{"compound": "one P atom on free-standing monolayer h-BN with a single B vacancy whose 3 rim atoms are replaced by O", "system": "at the transition state for passing through", "method": "HSE06-D3(BJ) on r²SCAN+rVV10 geometries", "remark": "bonds of the sheet break open", "total magnetic moment [μ_B]": 1, "calculated HOMO–LUMO gap at the Γ point in a periodic sheet of 71 atoms [eV]": 2.33}
{"compound": "single oxygen vacancy flanked by 2 N that substitute for 2 O, near the interface of amorphous SiO₂ on amorphous InGaZnO₄", "system": "at a depth of 6.4 Å in amorphous InGaZnO₄ from interface 1", "method": "HSE", "remark": "one site in one model; the defect moves or rebonds away from this site", "net spin moment, q = +1 [μ_B]": 1, "peak single-atom spin from Hirshfeld population analysis, on N, in the +1 charge state [μ_B]": 0.78}
{"compound": "O vacancy with 2 N in place of 2 O beside it near the interface of Al2O3 on cation-terminated In0.5Ga0.5As(001)", "system": "interface 1 (cation-terminated upper (001) face of In₀.₅Ga₀.₅As under Al₂O₃), 0.1 Å into In₀.₅Ga₀.₅As", "method": "HSE", "remark": "one site in one model", "net spin moment, q = 0 [μ_B]": 0.00}
{"compound": "O vacancy with Mg in place of Hf beside it near the interface of amorphous HfO2 on amorphous SiO2", "system": "at a depth of 0.3 Å in amorphous HfO₂ from interface 1", "method": "HSE", "remark": "one site in one model", "net spin moment, q = -2 [μ_B]": 0.00}
{"compound": "interstitial H near the interface of SiO2 on 4H-SiC(1-100)", "system": "1.8 Å into the amorphous SiO2 from interface 2, bonded to 1 O at charge +1, bonded to 1 O at charge -1", "method": "HSE", "remark": "one site in one model", "net spin moment, q = +1 [μ_B]": 0.00, "shortest bond distance from the H atom, to a neighbouring O, charge state +1 [Å]": 1.021, "intrinsic atomic orbital (IAO) partial charge of H in charge state +1 [e]": 0.39}
{"compound": "a Si dangling bond (backed by three N) with added SH near the interface of Si3N4 on the polar faces of GaN", "system": "1.0 Å into the amorphous Si3N4 from interface 2, the N face, (000-1), of GaN against Si3N4", "method": "HSE", "remark": "one site in one model; the passivant also bonds to other atoms; the passivant doesn't stay bonded at the defect; the defect moves or rebonds away from this site", "net spin moment, q = +3 [μ_B]": 1, "peak single-atom spin from Hirshfeld population analysis, on S, in the +3 charge state [μ_B]": 0.52}
{"compound": "a Si vacancy near the interface of Si4O5N2 on Si(001)", "system": "1.0 Å into the Si from interface 1, at a site bonded to 1 O + 3 Si", "method": "HSE", "remark": "one site in one model", "net spin moment, q = +1 [μ_B]": 1, "d_min(O-Si) across the vacancy, q = +1 [Å]": 1.72, "peak single-atom spin from Hirshfeld population analysis, on Si, in the +1 charge state [μ_B]": 0.51}
{"compound": "•As≡Ga2Al dangling bond with an added F, near the Al₂O₃/GaAs(001) interface with As termination", "system": "bottom As-terminated (001) GaAs/Al₂O₃ interface #2, site 1.0 Å into GaAs", "method": "HSE", "remark": "one site in one model; the passivant also bonds to other atoms", "net spin moment, q = 0 [μ_B]": 0.00, "shortest bond distance from the F atom, to a neighbouring Al, charge state 0 [Å]": 1.858, "intrinsic atomic orbital (IAO) partial charge of F in charge state 0 [e]": -0.46}
{"compound": "vacant In site with 2 hydrogen atoms introduced, located close to where amorphous Al₂O₃ meets the (001) face of bixbyite In₂O₃", "system": "located in bixbyite-type In₂O₃ at a distance of 3.7 Å from interface 1", "method": "HSE", "remark": "one site in one model", "net spin moment, q = -1 [μ_B]": 0.00}
{"compound": "an O vacancy with 2 N in place of 2 O beside it near the interface of amorphous Al2O3 on β-Ga2O3(-201)", "system": "1.1 Å into the β-Ga2O3 from interface 1", "method": "HSE", "remark": "one site in one model", "net spin moment, q = 0 [μ_B]": 0.00}
{"compound": "an Al vacancy near the interface of Si3N4 on the polar faces of Al0.25Ga0.75N", "system": "1.4 Å into the Al0.25Ga0.75N from interface 2, the N face, (000-1), of Al0.25Ga0.75N against Si3N4, at a site bonded to 4 N", "method": "HSE", "remark": "one site in one model", "net spin moment, q = -2 [μ_B]": 1, "minimum nitrogen–nitrogen separation across the vacancy in the -2 charge state [Å]": 2.88, "peak single-atom spin from Hirshfeld population analysis, on N, in the -2 charge state [μ_B]": 0.67}
{"compound": "an O vacancy near the interface of orthorhombic Hf0.5Zr0.5O2(100) on amorphous Al2O3", "system": "5.1 Å into the amorphous Al2O3 from interface 1, at a site bonded to 3 Al", "method": "HSE", "remark": "one site in one model", "net spin moment, q = +2 [μ_B]": 0.00, "minimum aluminum–aluminum separation across the vacancy in the +2 charge state [Å]": 3.15}
{"compound": "vacant Al site near the boundary between Al₂O₃ and Al₀.₂₅Ga₀.₇₅N(0001)", "system": "4.1 Å into Al₀.₂₅Ga₀.₇₅N from interface 2, N-face Al₀.₂₅Ga₀.₇₅N (0001̄) / Al₂O₃, 4-fold N coordination", "method": "HSE", "remark": "one site in one model; the defect moves or rebonds away from this site", "net spin moment, q = +4 [μ_B]": 1, "minimum nitrogen–nitrogen separation across the vacancy in the +4 charge state [Å]": 1.27, "peak single-atom spin from Hirshfeld population analysis, on N, in the +4 charge state [μ_B]": 0.77}
{"compound": "H interstitial close to the Si(111)/SiO₂ interface", "system": "z = 0.8 Å into a-SiO₂ (z = 0 at interface 2), nearest bonded atoms 1 O at q = +1 and 1 Si at q = -1", "method": "HSE", "remark": "one site in one model", "net spin moment, q = -1 [μ_B]": 0.00, "shortest bond distance from the H atom, to a neighbouring Si, charge state -1 [Å]": 1.519, "intrinsic atomic orbital (IAO) partial charge of H in charge state -1 [e]": -0.18}
{"compound": "a Ga vacancy near the interface of Al2SiO5 on GaN(0001)", "system": "4.1 Å into the GaN from interface 2, the N face, (000-1), of GaN against Al2SiO5, at a site bonded to 4 N", "method": "HSE", "remark": "one site in one model", "net spin moment, q = -1 [μ_B]": 2, "minimum nitrogen–nitrogen separation across the vacancy in the -1 charge state [Å]": 3.38, "peak single-atom spin from Hirshfeld population analysis, on N, in the -1 charge state [μ_B]": 0.75}
{"compound": "P vacancy near the pseudomorphic In₀.₅Ga₀.₅As/InP(001) interface", "system": "interface 1, 5.2 Å into InP, 4×In coordination", "method": "HSE", "remark": "one site in one model", "net spin moment, q = -1 [μ_B]": 0.00, "minimum indium–indium separation across the vacancy in the -1 charge state [Å]": 3.07}
{"compound": "Si vacancy with added 4 H near the interface of HfO2/SiO2 on Si(001)", "system": "interface 1 (SiO₂ on the upper Si(001) face), 3.0 Å into the Si", "method": "HSE", "remark": "one site in one model", "net spin moment, q = 0 [μ_B]": 0.00}
{"compound": "V_Si defect in the near-interface region of SiO₂-on-Si₀.₇₅Ge₀.₂₅(001) with Si₀.₇₅Ge₀.₂₅ pseudomorphically strained to Si", "system": "3.5 Å into Si₀.₇₅Ge₀.₂₅ from interface 1, local environment 1 Ge + 3 Si", "method": "HSE", "remark": "one site in one model", "net spin moment, q = 0 [μ_B]": 0.00, "d_min(Si-Ge) across the vacancy, q = 0 [Å]": 2.65}
{"compound": "O_i near the a-HfO₂/a-Al₂O₃ interface", "system": "z = 5.8 Å into a-HfO₂ (z = 0 at interface 1), bonding neighbors: q = +2, 3 Hf + 1 O, and q = -2, 4 Hf", "method": "HSE", "remark": "one site in one model; the defect moves or rebonds away from this site; its depth differs with its charge", "net spin moment, q = -2 [μ_B]": 0.00, "shortest bond distance from the O atom, to a neighbouring Hf, charge state -2 [Å]": 2.099, "intrinsic atomic orbital (IAO) partial charge of O in charge state -2 [e]": -0.81}
{"compound": "an S vacancy with added F near the interface of h-BN on monolayer MoS2", "system": "1.5 Å into the monolayer MoS2 from interface 1", "method": "HSE06+D3(BJ)", "remark": "one site in one model", "net spin moment, q = 0 [μ_B]": 1, "shortest bond distance from the F atom, to a neighbouring Mo, charge state 0 [Å]": 2.134, "intrinsic atomic orbital (IAO) partial charge of F in charge state 0 [e]": -0.52, "peak single-atom spin from Hirshfeld population analysis, on Mo, in the 0 charge state [μ_B]": 0.79}
{"compound": "In replacing one P atom in isolated phosphorene", "method": "HSE", "remark": "such sites, shapes and spins missed their lab check", "net spin polarization N_↑ − N_↓ in the 0 charge state [μ_B]": 0.0, "shortest In–P interatomic distance at charge 0 [Å]": 2.51, "net atomic charge of In from Bader analysis, charge state 0 [e]": 0.91, "net spin polarization N_↑ − N_↓ in the -1 charge state [μ_B]": 1, "shortest In–P interatomic distance at charge -1 [Å]": 2.57, "net atomic charge of In from Bader analysis, charge state -1 [e]": 0.70}
{"compound": "lone C atom on free-standing monolayer h-BN with a four-atom defect hole consisting of one B site and its three neighbouring sites", "system": "at the top of the permeation barrier", "method": "HSE06-D3(BJ) on r²SCAN+rVV10 geometries", "remark": "bonds of the sheet break open; the top is no saddle, but the path's highest minimum", "total magnetic moment [μ_B]": 2, "calculated HOMO–LUMO gap at the Γ point in a periodic sheet of 68 atoms [eV]": 2.86}
{"compound": "substitutional Al on the Si site near the interface of SiO₂ on the polar faces of Al₀.₂₅Ga₀.₇₅N", "system": "1.9 Å deep in a-SiO₂ on N-face Al₀.₂₅Ga₀.₇₅N (0001̄), interface 2, 1 N + 3 O neighbours", "method": "HSE", "remark": "one site in one model", "net spin moment, q = +1 [μ_B]": 0.00, "shortest bond distance from the Al atom, to a neighbouring O, charge state +1 [Å]": 1.674, "intrinsic atomic orbital (IAO) partial charge of Al in charge state +1 [e]": 1.36}
{"compound": "O-vacancy defect close to the Al₂O₃ (amorphous)/ZnO(112̄0) heterointerface", "system": "site in the amorphous Al₂O₃ film, 2.1 Å off interface 1, CN = 3 (Al)", "method": "HSE", "remark": "one site in one model", "net spin moment, q = +2 [μ_B]": 0.00, "minimum aluminum–aluminum separation across the vacancy in the +2 charge state [Å]": 3.46}